First-principles data

When the reaction O-H* + SiH2Cl2 → O-SiH2Cl* + HCl (first ligand exchange) on anatase TiO2(001) with a terminal hydroxyl coverage of 4.7 OH/nm² (A = 1.28 nm² per surface cell) is calculated with r²SCAN+rVV10 (remark: not checked against measurements), the ΔE_rxn from the separated reactants to the separated products, at the most favourable site found is -0.30 eV.

When an O atom (bonded to 2 In and 1 Ga at 1.91 to 2.16 Å) in a-InGaZnO (In:Ga:Zn = 1:4:1) (undefected host, quenched structure no. 4) is calculated with HSE06 on r²SCAN geometries (remark: such values missed their lab check; a learned potential made the glass), the ¹⁷O C_Q is 3.81 MHz.

We ran HSE06-D3(BJ)//r²SCAN+rVV10 on the etch step (*C)3Si• + Br2(g) → (*C)3SiBr + Br(g) (the dangling bond taking Br from Br2) on 4H-SiC(0001), with one H on each top Si atom (0.98 nm² cell) (remark: this method missed its lab check on barriers; no saddle was found; on the hexagonally stacked one of this polytype's two terraces; semilocal DFT tends to lower or remove radicals' barriers) and found that its maximum energy increase from any state to any later state along the reaction path, counting desorption is 0.35 eV.

When a vacancy–Li defect pair (V(Se)–Li(Zn)) in zinc-blende ZnSe [F-43m] (charge state +1) is calculated with r2SCAN (remark: such values missed their lab check, which had only other elements), the initial-state Se 3d core-level shift (CLS) in binding energy vs. pristine bulk, mean over 3 atoms 3.0 Å from the defect centre is -0.21 eV, the initial-state Zn 2p core-level shift (CLS) in binding energy vs. pristine bulk, mean over 3 atoms 3.7 Å from the defect centre is 0.90 eV, the initial-state Zn 2p core-level shift (CLS) in binding energy vs. pristine bulk, mean over 6 atoms 4.2 Å from the defect centre is 0.19 eV, the initial-state Se 3d core-level shift (CLS) in binding energy vs. pristine bulk, mean over 2 atoms 4.2 Å from the defect centre is 0.47 eV, the initial-state Zn 2p core-level shift (CLS) in binding energy vs. pristine bulk, mean over 3 atoms 4.9 Å from the defect centre is 0.07 eV and the initial-state Se 3d core-level shift (CLS) in binding energy vs. pristine bulk, mean over 3 atoms 5.2 Å from the defect centre is 0.55 eV.

When a bilayer of PtSSe (Se-Pt-S from the bottom) on HfS2 with its upper layer shifted 1/6 of the cell's long diagonal from AbC CaB stacking (sites lettered from the bottom, anions in capitals, strained to a common lattice, AbC AbC is at 1/3) is calculated with r²SCAN+rVV10 (remark: not checked against measurements), the bilayer energy minus that of the AbC AbC stacking sequence is 48.73 meV per unit cell, the interlayer spacing d (between the facing atomic planes) is 3.452 Å and the electrostatic potential step Δφ across the slab (vacuum above minus below) is -666.0 mV.

When an intermediate formed when Rh(CH3)2Cl undergoes gas-phase ligand exchange with Al(CH3)3 to yield Rh(CH3)3 and Al(CH3)2Cl (spin singlet, original and newly formed bonds coexisting) is calculated with ωB97X-D3(BJ), the entropy minus the summed entropies of the isolated reactants, all at 1 bar and 298 K is -202.8 J/(mol K), the length of the extra rhodium-aluminum bond connecting the two reaction partners is 2.43 Å, the Mayer bond order of the extra rhodium–aluminum bond connecting the two reactant fragments is 0.38, the length of the extra rhodium-carbon bond connecting the two reaction partners is 2.59 Å, the Mayer bond order of the extra rhodium–carbon bond connecting the two reactant fragments is 0.18 and the sum of Hirshfeld charges on the atoms of the first reactant is -0.08 e.

We ran HSE06 on a Na–B defect pair (Na(i)–B(Si)) in alpha-quartz silicon dioxide [P3221] (charge -1, spin 1/2, about C1 symmetry, nucleus: O with 2 Si at 1.61 to 1.71 Å, 1.71 Å from the atom with the most spin) (remark: this charge is never the stable one) and found that its net p-electron spin within the atom's projector augmented-wave sphere is 0.099 electrons.

When the gas-phase protolysis Hf(CH3O)4 + N2H4 → Hf(NH2NH)(CH3O)3 + CH3OH is calculated with ωB97M-V//ωB97X-D3(BJ), the Eckart transmission coefficient for the highest-energy transition state at 100 °C is 1, the Eckart transmission coefficient for the highest-energy transition state at 200 °C is 1, the Eckart transmission coefficient for the highest-energy transition state at 300 °C is 1 and the Eckart transmission coefficient for the highest-energy transition state at 400 °C is 1.